Calculated properties

Task: estimate the DFT-r2SCAN result for Fe₃Si₅ [I4/mcm] (without spin polarization).
Answer: formation enthalpy 0.17 eV per atom

Task: estimate the DFT-r2SCAN result for BaSrCu₂S₃ [C2].
Answer: volumetric mass density 4.69 g/cm^3, energy relative to competing phases 42 meV per atom and atomisation energy per atom 4.40 eV per atom

Task: estimate the r2SCAN+rVV10 result for WSbO₅ [I4̄m2].
Answer: volume per atom 15.0 Å³ per atom

Task: estimate the r2SCAN+DMFT at 600 K with a fixed double counting, paramagnetic result for V₁₀Si₆B [P3̄1m].
Answer: DMFT bandgap Eg in the PM phase 0.0 eV, DMFT mass enhancement 1/Z 1.25, DMFT electronic specific heat coefficient per formula unit 32.6 mJ/(mol K²), largest single-axis instantaneous local moment from dynamical mean-field theory 1.83 μB and maximum single-axis long-lived local moment of the paramagnetic phase from DMFT 0.20 μB

Experimentally, CuInSe2 (I-42d) has a density of 5.77 g/cm³ (chalcopyrite) and a cohesive energy of 3.239 eV per atom (heat of atomization).
Q: What does r2SCAN+rVV10 give for α-CuInSe₂?
A: The volumetric mass density is 5.77 g/cm^3, the energy relative to competing phases is -33 meV per atom, the atomisation energy per atom is 3.58 eV per atom and the DOS(EF) is 0.00 per eV per atom.

Task: estimate the r2SCAN+rVV10 result for Cu2CSe3 [C2].
Answer: volumetric mass density 5.32 g/cm^3, energy relative to competing phases 85 meV per atom, atomisation energy per atom 4.06 eV per atom and DOS(EF) 0.46 per eV per atom

Task: estimate the DFT-r2SCAN result for Au₂RuMoO₆ [Cmmm].
Answer: maximum local magnetic moment 0.55 μB, Js 0.00 T, unsigned degree of spin polarisation at EF 0.00 % and FM stabilisation energy against the most favourable competing order -28 meV per magnetic atom

Task: estimate the DFT-r2SCAN result for BaSc₂Sn₃ [C2/m].
Answer: formation enthalpy -0.68 eV per atom

Task: estimate the DFT-r2SCAN result for NiCoAlO4 [I-42d].
Answer: K0 228 GPa

Task: estimate the DFT-r2SCAN result for Ti₄Ru₃Cu₃ [P2₁/m].
Answer: volume per atom 13.7 Å³ per atom

Task: estimate the DFT-r2SCAN result for LiMn₂Si [Fm3̄m].
Answer: calculated energy gap 0.00 eV

Task: estimate the DFT-r2SCAN result for FePdTe2 [Pc].
Answer: calculated energy gap 0.00 eV

Task: estimate the DFT-PBEsol result for TaPtAs [Pnma].
Answer: calculated energy gap 0.00 eV

Q: What does DFT-r2SCAN give for Th₂Sc [Immm]?
A: The volume per atom is 29.7 Å³ per atom.

Task: estimate the r2SCAN+U result for Li₅CoO₄ [Aea2] (remark: not an altermagnet).
Answer: degree of spin polarisation of a current flowing in the best direction 0.00 %, maximum altermagnetic spin splitting 0.00 eV and mean altermagnetic band splitting 0.000 eV

Task: estimate the r2SCAN+U result for rhombohedral FeF₃ (011̄2) [R3̄c] (remark: may be polar).
Answer: specific surface energy 1.34 J m⁻²